Simulation summary

At the SevenNet-0 (machine-learned potential) level, FeCoNi (I4mm) (remark: doubtful: it relaxed to a cell whose proportions differ from the given one's by over 8%; without LO-TO splitting) shows a highest optical phonon frequency at Γ of 239 cm^-1.
At the PET-MAD-S 1.6 (machine-learned potential) level, ordered Mo0.5W0.5Si2 (P4/nmm) (remark: without LO-TO splitting) shows a highest optical phonon frequency at Γ of 447 cm^-1.
According to PBE, Rb3PtO2 (P4_2/mnm) (remark: without LO-TO splitting) has a highest optical phonon frequency at Γ of 649 cm^-1.
According to PBE, InAlO3 (Cc) (remark: without LO-TO splitting) has a highest optical phonon frequency at Γ of 778 cm^-1.
According to PET-MAD-S 1.6 (machine-learned potential), ScAl2In3N6 (C2/m) (remark: without LO-TO splitting) has a highest optical phonon frequency at Γ of 673 cm^-1.
At the PET-OMat-S (machine-learned potential) level, CoNiGeSi (Pmn2_1) (remark: without LO-TO splitting) shows a highest optical phonon frequency at Γ of 398 cm^-1.
At the PBEsol level, Pt3Ag2 (C2/m) (remark: without LO-TO splitting) shows a highest optical phonon frequency at Γ of 194 cm^-1.
According to PET-MAD-S 1.6 (machine-learned potential), PbCdSnTe3 (P3m1) (remark: without LO-TO splitting) has a highest optical phonon frequency at Γ of 126 cm^-1.
At the PET-MAD-S 1.6 (machine-learned potential) level, NbWO4 (Cmmm) (remark: without LO-TO splitting) shows a highest optical phonon frequency at Γ of 713 cm^-1.
At the PET-MAD-S 1.6 (machine-learned potential) level, ScCu2N2I (P-6m2) (remark: without LO-TO splitting) shows a highest optical phonon frequency at Γ of 402 cm^-1.
At the PET-OMAD-S (machine-learned potential) level, TiCuAl4 (P4/nmm) (remark: without LO-TO splitting) shows a highest optical phonon frequency at Γ of 352 cm^-1.
At the PET-OMat-S+D3(BJ) (machine-learned potential) level, ordered Mg0.5Zn0.5Cl2 (C2/m) (remark: without LO-TO splitting) shows a highest optical phonon frequency at Γ of 356 cm^-1.
According to PET-MAD-S 1.6 (machine-learned potential), TlBiSeTe (R3m) (remark: without LO-TO splitting) has a highest optical phonon frequency at Γ of 126 cm^-1.
According to PBE, ordered Hf0.5Ti0.5N (Pmmn) (remark: without LO-TO splitting) has a highest optical phonon frequency at Γ of 557 cm^-1.
According to MACE-MPA-0 (machine-learned potential), TiNbN2 (P-6m2) (remark: without LO-TO splitting) has a highest optical phonon frequency at Γ of 629 cm^-1.
At the EAM (force field) level, CoNi2Cu2 (I4/mmm) (remark: without LO-TO splitting) shows a highest optical phonon frequency at Γ of 296 cm^-1.
According to PBE+D3(BJ), Cd2ZnCl6 (C2/m) (remark: without LO-TO splitting) has a highest optical phonon frequency at Γ of 236 cm^-1.
According to PBEsol, PdSeS (Pca2_1) (remark: without LO-TO splitting) has a highest optical phonon frequency at Γ of 364 cm^-1.
According to PET-MAD-S 1.6 (machine-learned potential), ZrSiC2 (P63mc) (remark: without LO-TO splitting) has a highest optical phonon frequency at Γ of 828 cm^-1.
At the PET-OMAD-S (machine-learned potential) level, NaLaAg2Zn2 (Cm) (remark: without LO-TO splitting) shows a highest optical phonon frequency at Γ of 173 cm^-1.
At the BLYP+D3(BJ) level, BeSnAs2 (R3m) (remark: doubtful; without LO-TO splitting) shows a highest optical phonon frequency at Γ of 761 cm^-1.
According to MACE-MPA-0 (machine-learned potential), BaLa2ZrO6 (P2_1/c) (remark: without LO-TO splitting) has a highest optical phonon frequency at Γ of 622 cm^-1.
At the PET-OMAD-S (machine-learned potential) level, Ag2Cu2Al (I4mm) (remark: without LO-TO splitting) shows a highest optical phonon frequency at Γ of 279 cm^-1.
According to PBEsol, Ca4PSbO (I4mm) (remark: without LO-TO splitting) has a highest optical phonon frequency at Γ of 397 cm^-1.